DFT results

DFT-PBEsol run on hydroxylated (-111) surface of monoclinic HfO2 with 2.3 terminal OH/nm² and 2.3 bridging OH/nm², band of the rock of CH3 bonded to N (the 2nd highest in wavenumber of 3 such; one mode per cell) at the reacting site after the step O-H* + SiMe2(NMe2)2 → O-SiMe2(NMe2)* + HNMe2, 1.3 nm² cell (remark: not checked against measurements; the product may have lower forms; rough, from few k-points) finished: sum of the two in-plane components of the infrared intensity per cell = 0.9 km/mol
r²SCAN+rVV10 run on (0001) surface of β-Si3N4 bearing 6.0 NH2 and 6.0 NH per square nanometer, band of the antisymmetric N-H stretch of weakly hydrogen-bonded NH2 bonded to Si (one mode per cell) at the reacting site after the step N-H* + SiMe3Cl → N-SiMe2Cl* + CH4, 1.5 nm² cell (remark: not checked against measurements; the product may have lower forms) finished: IR intensity per cell from the dynamic dipole normal to the surface = 15 km/mol